Simulation summary

According to PBE, BAl7N8 (space group P3m1) (remark: doubtful: it includes the strain energy of another functional's geometry) has a formation energy of -1.18 eV/atom.

According to LDA, NiCdIn8 (space group C222) (remark: doubtful: it includes the strain energy of another functional's geometry) has a formation energy of -0.01 eV/atom.

At the RPBE level, La2CdSn (space group Amm2) shows a formation energy of -0.53 eV/atom.

According to PBE+D3(BJ), AlB7As8 (space group Fmm2) has a formation energy of 0.51 eV/atom.

At the r²SCAN level, HfTi2VO8 (space group P2) (remark: doubtful: it includes the strain energy of another functional's geometry) shows a formation energy of -3.23 eV/atom.

According to PBEsol, Ba2In2O5 (space group Pmm2) has a formation energy of -2.05 eV/atom.

At the LAK level, AlB7N8 (space group Imm2) (remark: doubtful: it includes the strain energy of another functional's geometry) shows a formation energy of -1.12 eV/atom.

According to r²SCAN, Sr2HfTiO6 (space group Pmm2) (remark: doubtful: it includes the strain energy of another functional's geometry) has a formation energy of -3.58 eV/atom.

At the PBE+D3(BJ) level, TiReS3Se (space group P3m1) shows a formation energy of -0.79 eV/atom.

At the LDA level, La2FeAlO6 (space group Fm-3m) shows a formation energy of -3.22 eV/atom.

At the vdW-DF level, Co2Al (space group P-3m1) (remark: doubtful: it includes the strain energy of another functional's geometry) shows a formation energy of -0.31 eV/atom.

At the r²SCAN level, HfNb2N3 (space group P4/mmm) shows a formation energy of -1.44 eV/atom.